Calculated properties

Q: What does HSEsol give for CaPo (space group Fm-3m)?
A: The magnetization M is 0.00 μ_B/atom.

Task: estimate the r2SCAN+rVV10 result for monoclinic CdNa2Ge2S6 (space group Cc).
Answer: magnetization M 0.00 μ_B/atom

Task: estimate the r2SCAN meta-GGA result for hexagonal SnCuSm (space group P6_3/mmc) (remark: 4f moments left out).
Answer: magnetization M 0.00 μ_B/atom

Q: What does optB86b-vdW give for orthorhombic Ru2Si (space group Pnma)?
A: The magnetization M is 0.00 μ_B/atom.